Computed values

Compound; Space group; Theory; Result
rhombohedral Ga2Li4Zn; R-3m; r2SCAN, at 300 K with vibrations; V(300 K) from r2SCAN with phonon contributions 15.19 Å³ per atom
trigonal Fe4Mn3Si3TiV; P3m1; r²SCAN; "modulus of elasticity in shear 161 GPa; Young's modulus E 388 GPa"
monoclinic AuCuO2; P21/c; r2SCAN+U; "modulus of elasticity in shear 22 GPa; Young's modulus E 61 GPa"
NaLa3In2Se8; I-42d; r²SCAN; "theoretical density 5.36 g/cm³; cohesive energy 4.34 eV per atom"
rhombohedral BiKO3; R-3c; r²SCAN; magnetic moment 0.00 μB/atom
tetragonal Er2Mo2O7; I41/a; r2SCAN+U; "mean linear CTE at 300 K (r2SCAN+U, full QHA) 10.9 ×10⁻⁶ K⁻¹; percentage of the positive CTE contribution offset by negative-Grüneisen modes at 300 K (r2SCAN+U) 0.00 %"
cubic N7Y8; Fm-3m; r²SCAN; "theoretical density 5.69 g/cm³; ΔE vs. competing phases 20 meV/atom; cohesive energy 6.25 eV per atom; density of states at the Fermi level 0.16 per eV per atom"
tetragonal AgOPTh; P4/nmm; r²SCAN; "modulus of elasticity in shear 66 GPa; Young's modulus E 168 GPa"